PBEsol predicts that the (11-20) surface of Ce2In [P63/mmc] (8.1 Å film) has a work function φ of 3.3 eV.
HSE06 predicts that a neutral vacant H site (Va$_\text{H}$) (site 1 of 2) in Rb$_{2}$H$_{2}$SeO$_{2}$Cl$_{4}$ [Cmc2$_{1}$, #36] (calculated in a cell of 44 atoms) has a computed maximum bandgap in the neighbourhood of the Fermi energy of 2.995 eV, a computed E$_{LUMO}$ − E$_{HOMO}$ of 2.995 eV, a total spin magnetic moment of the cell of 1 μB and a largest local magnetic moment (spin contribution) of 0.343 μB.
PET-OMat-S (machine-learned potential) gives IrRh2Ni2Al5 [R3m] an E$_{form}$ of -0.9 eV/atom.
TASK gives a 2D sheet of ordered ZrS$_{1.75}$Se$_{0.25}$ [Cm, #8] (1 ML) an EA of 4.9 eV.
r²SCAN+SOC gives Yb$_{2}$CdS$_{4}$ [I4$_{1}$/amd, #141] a near-Fermi-level density of states (DOS, window half-width ≈ 0.4 eV) of 2.564 states/eV per atom.
r2SCAN gives MgZn$_{3}$Hf$_{4}$N$_{8}$ [C2, #5] an atomic volume of 14 Å^3/atom.
r2SCAN predicts that the (100) Zr$_{4}$RhGa surface [I422, #97] (16.6 Å thick layer) has a near-Fermi-level density of states (DOS, window half-width ≈ 0.2 eV) of 0.894 states/eV per atom.
HSE06 predicts that the (010) K$_{2}$N$_{2}$Cl surface [C2/m, #12] (12.6 Å thick layer) (remark: doubtful: it includes the strain energy of another functional's geometry) has a surface energy σ of 0.2 J/m².
HSE06 gives the (100) surface of Ti2TaNbN4 [I4/mmm] (6.5 Å film) a near-Fermi-level density of states (DOS, window half-width ≈ 0.2 eV) of 0.334 states/eV per atom.
HSE12+SOC predicts that Ni$_{2}$AuSn$_{2}$ [P3m1, #156] has a computed band gap of 0.0 eV.
r2SCAN predicts that a (10$\bar{1}$0)-cut slab of PbSnS$_{2}$ (≈8-Å-thick layer, film plane {211} in the underlying cubic frame, outermost Pb exchanged for Hg) has an ionization energy of 4.7 eV.
PBEsol gives Ti$_{5}$Fe$_{4}$Ga [P4/mmm, #123] a near-Fermi-level density of states (DOS, window half-width ≈ 0.2 eV) of 0.611 states/eV per atom, a G$_{VRH}$ of 80.96 GPa, an E$_{VRH}$ of 211.8 GPa, a C11 of 341.1 GPa, a C12 of 88.97 GPa and a C13 of 144.1 GPa.
DD-RSH-CAM gives Rb substituting for K in KHO [P21/c] (1 in 24) (remark: doubtful: the cells may differ in a second way, such as a distortion that only some of them made, so their differences needn't come from the stated change) a computed maximum bandgap in the neighbourhood of the Fermi energy of 8.449 eV and a computed E$_{LUMO}$ − E$_{HOMO}$ of 8.449 eV.
HSE06+D3(BJ) gives a neutral vacant In site (Va$_\text{In}$) (site 4 of 4) in In$_{4}$Ga$_{4}$S$_{3}$Se$_{5}$ [P3m1, #156] (48-atom simulation cell, with respect to the elemental phases) (remark: doubtful: it includes the strain energy of another functional's geometry) a defect formation energy of 3.5 eV.
r²SCAN50 gives a Ge-on-P substitution (Ge$_\text{P}$) (site 2 of 5) in In$_{5}$AlP$_{5}$Sb [P3m1, #156] (1 in every 15 substituted) a computed maximum bandgap in the neighbourhood of the Fermi energy of 1.010 eV and a computed E$_{LUMO}$ − E$_{HOMO}$ of 0.000 eV.
r²SCAN+SOC gives a neutral vacant Rh site (Va$_\text{Rh}$) in Hf$_{3}$Rh$_{2}$NiInAl$_{2}$ [Cm, #8] (27-atom simulation cell, with respect to the elemental phases) (remark: doubtful: it includes the strain energy of another functional's geometry) a defect formation energy of 3.2 eV.
HSE06 gives a Pb-on-Al substitution (Pb$_\text{Al}$) (site 1 of 3) in Mg$_{5}$Al$_{9}$ [R$\bar{3}$m, #166] (1 in every 36 substituted) a near-Fermi-level density of states (DOS, window half-width ≈ 0.4 eV) of 0.362 states/eV per atom.
r2SCAN predicts that a La-on-Ba substitution (La$_\text{Ba}$) (site 3 of 3) in Ba$_{3}$Y$_{4}$O$_{9}$ [R3, #146] (x_La = 16.7%) has a total spin magnetic moment of the cell of 1 μB and a largest local magnetic moment (spin contribution) of 0.085 μB.
PET-OMat-S (machine-learned potential) predicts that the (110) CaYAgAl surface [F$\bar{4}$3m, #216] (10.2 Å thick layer) has a surface energy σ of 0.8 J/m².
GAM predicts that Au$_{4}$In$_{4}$TeSe$_{7}$ [Pm, #6] has an effective mass of electrons of 0.33 m₀.
PBEsol gives the (001) TiNb$_{2}$ surface [Cmcm, #63] (4.7 Å thick layer) a near-Fermi-level density of states (DOS, window half-width ≈ 0.2 eV) of 1.262 states/eV per atom.
PBEsol+DMFT gives rhombohedral lanthanum cobalt manganite a largest lasting magnetic moment of any d shell in the paramagnetic regime of 2.971 μB and a largest equal-time local magnetic moment of any d shell of 3.158 μB.
rVV10 gives a neutral vacant vanadium site (Va$_\text{V}$) (site 1 of 2) in W$_{2}$V$_{2}$S$_{7}$Se [Cm, #8] (24-atom simulation cell, with respect to the elemental phases) (remark: doubtful: it relaxed to a cell whose proportions differ from the given one's by over 8%) a defect formation energy of 4.4 eV.
HSE06 predicts that a neutral P-on-Sb antisite (P$_\text{Sb}$) (site 1 of 2) in In$_{3}$Ga$_{2}$P$_{2}$Sb$_{3}$ [C2, #5] (calculated in a cell of 30 atoms) has a computed maximum bandgap in the neighbourhood of the Fermi energy of 0.720 eV and a computed E$_{LUMO}$ − E$_{HOMO}$ of 0.720 eV.
PBEsol+U gives a Gd-on-Y substitution (Gd$_\text{Y}$) in AlB2-type yttrium disilicide (1 in every 8 substituted) a near-Fermi-level density of states (DOS, window half-width ≈ 0.4 eV) of 0.524 states/eV per atom, a spin polarization near E$_{F}$ of 0.09 %, a total spin magnetic moment of the cell of 7.127 μB and a largest local magnetic moment (spin contribution) of 6.919 μB.
PET-OMat-S (machine-learned potential) predicts that ScAuGa [P6$_{3}$/mmc, #194] has a lowest ω$_{opt}$(Γ) (< 0 if imaginary) of -43.75 cm⁻¹.
PET-OMat-S (machine-learned potential) gives Hf$_{2}$Ru$_{6}$C [Fm$\bar{3}$m, #225] an atomic volume of 14 Å^3/atom.
r2SCAN gives TlCoF6 [R-3] (remark: doubtful: the run may have ended in a false, metastable or unconverged electronic or spin state) a near-Fermi-level density of states (DOS, window half-width ≈ 0.4 eV) of 0.337 states/eV per atom, a spin polarization near E$_{F}$ of -99.85 % and a largest local magnetic moment (spin contribution) of 3.192 μB.
r2SCAN predicts that Sr substituting for Ca in Ca2IrSn8 [P4/mmm] (1 in 8) has an a-axis length of 4.704 angstrom, a c lattice constant of 12.57 angstrom, an average distance from the dopant site to its 13 nearest neighbors of 3.417 angstrom and a volumetric strain based on volume per atom of 0.541 %.
vdW-DF-cx predicts that the (001) surface of IrSbTe [P213] (9.6 Å film) has an EA of 4.8 eV.
r2SCAN gives the (100) ordered In$_{0.5}$Al$_{0.5}$S surface [I4/mcm, #140] (3.9 Å thick layer) a mean distance to the closest neighbouring atom of 2.419 angstrom, a slab thickness between the outermost nuclei of 2.282 angstrom and a shortest interatomic contact of 2.261 angstrom.
PBEsol predicts that LaPdGe$_{2}$Si [I4mm, #107] has a near-Fermi-level density of states (DOS, window half-width ≈ 0.2 eV) of 0.263 states/eV per atom, a G$_{VRH}$ of 47.30 GPa, an E$_{VRH}$ of 123.5 GPa, a C11 of 162.7 GPa, a C12 of 77.36 GPa and a C13 of 80.88 GPa.